DFT results

DD-r2SCAN run on 3C-SiC (space group F-43m), Ga on Si's site, net spin 1 μB at charge 0 and 0 μB at charge -1 (remark: such barriers missed their lab check, and real ones can be far lower) finished: classical capture barrier from the configuration-coordinate curves (electron capture at charge 0) = 1.27 eV
HISS run on monoclinic gallium sesquioxide, Co incorporated on the Ga sublattice (Co(Ga)), on Ga bonded to 6 O at 2.00 Å on average, magnetization 1 μB per cell at charge +1 and 0 μB per cell at charge 0 (remark: the spin is unsure; the host also self-traps holes; such barriers missed their lab check, and real ones can be far lower) finished: classical capture barrier from the configuration-coordinate curves (hole capture at charge 0) = 0.06 eV, Marcus capture barrier (hole capture at charge 0) = 0.05 eV